Calculations on the aqueous [Ag(C<sub>3</sub>H<sub>4</sub>N<sub>2</sub>)<sub>2</sub>]⁺ ion (linear, singlet, ligand bound by 2 ring N, protonated at ring N ×2; ligand, in any protonation state: pyrazole) with ωB97M-V/SMD//B3LYP-D4 with no outer waters yield a Wiberg index of the bond between silver and the ligand's endocyclic nitrogen of 0.29.